[r²SCAN+rVV10] ZrO2, tetragonal, S.G. P42/nmc, 6.25% of cation sites occupied by Ge, εxx = εyy = +3% referred to the polar phase's (001) plane, this phase's own lowest-energy orientation, one SQS realization, Zr30Ge2O64 (remark: this method missed its lab check; the tetragonal cell is distorted, and is tetragonal only on average): one third of the trace of the static dielectric tensor at fixed strain = 18.8, static relative permittivity perpendicular to the film plane, strain held fixed, 4-fold axis lying in the plane = 20.5, lowest principal static dielectric constant at constant strain = 14.6, intermediate principal static dielectric constant (strain-clamped) = 20.6, largest principal static dielectric constant at fixed strain = 21.2
[rev-vdW-DF2] the reaction SiH2I* → SiHI* + H* on Si-terminated CoSi2(111) (remark: not checked against measurements): energy of reaction with all species adsorbed separately = -0.29 eV
[PBEsol] Cu/Ag(100), single adatom at a close-packed step: energy at the lower step edge relative to the terrace = -0.306 eV
[r²SCAN+rVV10] clean α-Al2O3(0001) slab, surface Al atom (bonded to 3 O, and to F of the adsorbate; 0.6 Å above the adsorbate-free surface's top heavy atom) beside intact adsorbed WF6, adsorbed at an areal density of 0.73/nm² (remark: partly dissociated, with a bond stretched by over 18%; at best metastable, as a reacted form is lower; a bond of the surface opens): smallest bond length d(Al–O) = 1.70 Å, longest Al-O bond distance = 1.89 Å, Al(surface)-F(adsorbate) bond distance = 1.75 Å
[HSE06] diamond cubic silicon (space group Fd-3m), Zn at a substitutional site adjacent to an interstitial O atom, charge -1, spin 1/2, about Cs symmetry, nucleus: Si with 3 Si at 2.33 to 2.36 Å and 1 Zn at 2.36 Å, 3.46 Å from the atom with the most spin (remark: the isotropic part lacks core polarization): ²⁹Si principal hyperfine coupling constant (smallest in magnitude) = -108 MHz, intermediate-magnitude principal value of the ²⁹Si hyperfine tensor = -111 MHz, largest-magnitude principal component of A(²⁹Si) = -163 MHz
[scalar-relativistic r²SCAN] an isolated pair of neutral Co and Tc atoms, lowest electronic state found: highest occupied one-electron energy level at an internuclear separation of 0.25 Å = -2.51 eV, highest occupied one-electron energy level at an internuclear separation of 0.3 Å = -4.51 eV, highest occupied one-electron energy level at an internuclear separation of 0.35 Å = -3.06 eV, highest occupied one-electron energy level at an internuclear separation of 0.4 Å = -3.77 eV, highest occupied one-electron energy level at an internuclear separation of 0.45 Å = -4.10 eV, highest occupied one-electron energy level at an internuclear separation of 0.5 Å = -4.17 eV
[r2SCAN] 2H-tungsten disulfide (space group P63/mmc), Mo incorporated on the W sublattice, 2H structure, lattice parameters fixed at measured values, net charge 0 (remark: such values missed their lab check, which had only other elements): S 2p ΔBE (initial state, defective minus perfect crystal, 6-atom average at 2.4 Å from the defect center) = -0.02 eV, W 4f ΔBE (initial state, defective minus perfect crystal, 6-atom average at 3.2 Å from the defect center) = 0.01 eV, S 2p ΔBE (initial state, defective minus perfect crystal, 3-atom average at 4.0 Å from the defect center) = 0.00 eV
[LAK] V_O defect in the TaC(001)–m-HfO2(001)–TaC(001) sandwich, interface 1, m-HfO2 side, 9.0 Å from the electrode's surface plane, site bonded to 3 Hf, 7.5×10¹³ /cm² (remark: one site in one model; not checked against measurements): formation energy at the metal gate Fermi level, chemical potential from O2 molecules = 6.68 eV, gettering energy of this site's O into interior interstitial sites of the electrode (negative = favorable) = 8.35 eV, O scavenging energy, site to pre-existing electrode C vacancy (negative if favorable) = 4.02 eV, O transfer energy from this site to the nearer interface (negative = favourable) = 2.47 eV
[rev-vdW-DF2] AlBr2Cl adsorbed on the Al/Sc termination of Al3Sc(111): nearest-neighbor distance from adsorbate Al to surface Al = 2.62 Å, shortest Al–Sc bond length between adsorbate and surface = 3.13 Å, shortest Br–Sc bond length between adsorbate and surface = 2.81 Å, shortest Br–Al bond length between adsorbate and surface = 3.00 Å, maximum Al-Br bond length within the adsorbate = 2.57 Å, Al–Cl bond length in the adsorbate = 2.13 Å
[HSE06] m-hafnium oxide, Ba incorporated on the Hf sublattice, most favourable atomic arrangement for each defect charge (remark: not checked against measurements): Ω_rel for q = -2 with EF at the valence-band maximum = 20.0 Å3, charge-state -2 relaxation volume, Fermi level pinned to the conduction band edge = 19.9 Å3, change in formation energy per unit tensile biaxial strain in the (001) plane for charge state -2 with the Fermi level at the valence band maximum = -446 meV/%, linear coefficient of E_f(ε) for uniaxial stress in the [100] direction, ε > 0 in tension, charge state -2, εF at the VBM = -194 meV/%
[r2SCAN] hexagonal La2O3 (space group P-3m1), vanadium (V, which isn't a vacancy) on La's site: shortest V–O bond length, q = -1 = 2.03 Å, V off-site displacement, q = -1 = 0.09 Å, shortest V–O bond length, q = -2 = 2.07 Å, V off-site displacement, q = -2 = 1.08 Å, shortest V–O bond length, q = -4 = 2.06 Å, V off-site displacement, q = -4 = 0.77 Å
[scalar-relativistic r²SCAN] free pair of neutral gallium and cadmium atoms, interaction energy as a fraction of the bare internuclear repulsion, lowest state identified (remark: not checked against measurements): φ(r = 2.2 Å) = 4.25e-05, φ(r = 2.4 Å) = -2.03e-05, φ(r = 2.6 Å) = -4.78e-05
[PBEsol on r²SCAN geometries] aluminum (Al) (space group Fm-3m), intrinsic stacking fault (ISF) on (111), normal strain of −3% across the plane (negative = compressive), σ⊥ held at the resulting value and its work included (remark: not checked against measurements): planar fault energy = 155 mJ/m²
[HSE06 on r²SCAN+rVV10 geometries] Be-substituted rocksalt MgO (5 Be_Mg per 16-f.u. cell), most stable configuration found, fully relaxed cell, P1 symmetry (remark: not checked against measurements; the rock-salt cell is probably only metastable): theoretical electronic band gap = 6.54 eV
[r²SCAN+rVV10] hydroxylated (101) face of α-cristobalite SiO2 with 4.9 OH nm⁻² present as single silanols, band of the umbrella of CH3 bonded to N (4 modes per cell) at the reacting site after the step O-H* + SiMe2(NMe2)2 → O-SiMe(NMe2)2* + CH4, simulation cell of 1.6 nm² (remark: not checked against measurements; the product may have lower forms): IR band intensity per simulation cell (electric field along the surface normal) = 2.5 km/mol
[ωB97M-V//r²SCAN+rVV10] Cl2 on hydroxylated bixbyite Y2O3(111) with 3.1 bridging OH per nm², undissociated, 0.52 molecules/nm² (remark: not checked against measurements; partly dissociated, with a bond stretched by over 18%): binding energy to the surface (negative if bound) = -0.86 eV